With PET-OMAD-S (machine-learned potential), we obtain for the (101) surface of SnTe3 (space group P4/nmm) (8.3 Å film) a specific surface energy of 0.32 J m-2.
With HSE06, we obtain for a neutral K vacancy (6-fold site) in K3Pt2O4 (space group Cmcm) (36-atom cell) a density of states N(E) averaged over approximately E<sub>F</sub> ± 0.4 eV of 0.239 states/eV per atom.
With r2SCAN, we obtain for a neutral Ta vacancy (6-fold site) in Ta<sub>2</sub>WN<sub>3</sub> (space group P3) (supercell of 36 atoms) a density of states N(E) averaged over approximately E<sub>F</sub> ± 0.4 eV of 0.199 states/eV per atom.
With PBEsol, we obtain for BaSr2SnO (space group P4/mmm) a formation enthalpy of -1.50 eV per atom.
With r2SCAN, we obtain for Ag<sub>2</sub>ZnCoTeO<sub>6</sub> (space group C2) an absorption edge at α = 10 μm⁻¹ of 3.685 eV, a reflectance R at λ = 589 nm of 13.92 %, a 589 nm refractive index of 2.187, an absorption index k at 589 nm of 0.074, a 193 nm refractive index of 1.720 and an absorption index k at 193 nm of 1.052.
Calculations on Fe<sub>4</sub>Pd<sub>4</sub>Ni(001) surface (space group I4/mmm) (3.6-Å-thick slab) with PET-OMat-S (machine-learned potential) yield a specific surface energy of 1.82 J m-2.
With HSEsol, we obtain for a (010) film of Mn2Rh3Ge (about 13 Å thick (on the ordered crystal's own axes)) a density of states N(E) averaged over approximately E<sub>F</sub> ± 0.2 eV of 0.285 states/eV per atom, a spin polarization near the Fermi level of 12.77 % and a maximum site-projected spin moment of 4.384 μ_B.
With r2SCAN, we obtain for Rb<sub>2</sub>CaSn<sub>2</sub>Se<sub>4</sub>(100) surface (space group C2/m) (7.7-Å-thick slab) a calculated direct band gap of 1.787 eV.
With PBEsol, we obtain for Pu<sub>2</sub>Pd<sub>2</sub>In(100) surface (space group P4/mbm) (7.4-Å-thick slab) (remark: not the ground state) a density of states N(E) averaged over approximately E<sub>F</sub> ± 0.2 eV of 3.596 states/eV per atom, a spin polarization near the Fermi level of 81.18 % and a maximum site-projected spin moment of 5.146 μ_B.
With SCAN, we obtain for YH<sub>2</sub>Cl(11-20) surface (space group P6/mmm) (15.2-Å-thick slab) an electron affinity (EA) of 3.41 eV.
With PBEsol, we obtain for Ti<sub>4</sub>Ir<sub>2</sub>Co (space group R-3m) a density of states N(E) averaged over approximately E<sub>F</sub> ± 0.2 eV of 0.875 states/eV per atom, a spin polarization near the Fermi level of 20.86 %, a G<sub>VRH</sub> of 57.61 GPa, a Hill Young's modulus E<sub>H</sub> of 156.8 GPa, a second-order elastic constant C<sub>11</sub> of 264.6 GPa and a second-order elastic constant C<sub>12</sub> of 145.1 GPa.
Calculations on VMoN<sub>2</sub> (space group Pmm2) with N12 (remark: doubtful: it includes the strain energy of another functional's geometry) yield a mixing energy relative to MoN and VN in the P-6m2 structure of -25.38 meV per atom.
With r2SCAN+rVV10, we obtain for Rh substituting for Co (6-fold site) in YCo4Al (space group P-6m2) (1 in 24) a substitution energy E<sub>sub</sub> of -0.43 eV.
With MACE-MPA-0 (machine-learned potential), we obtain for MgHf<sub>3</sub>ZrN<sub>5</sub> (space group Cm) a cell volume per atom of 11.5 Å³ per atom.
With r2SCAN, we obtain for Cr2Ag2SbS6 (space group C2/m) a direction-averaged hole mass m<sub>h</sub> (harmonic mean) of 0.993 m_e, a G<sub>VRH</sub> of 14.10 GPa, a Hill Young's modulus E<sub>H</sub> of 38.92 GPa, a maximum site-projected spin moment of 2.755 μ_B, a ν (Hill average) of 0.380 and a longitudinal sound velocity v<sub>l</sub> (polycrystalline) of 4.158 km s⁻¹.
With HSE06, we obtain for LaAuAsH (space group P3m1) (remark: doubtful: it includes the strain energy of another functional's geometry) a formation enthalpy of -0.91 eV per atom.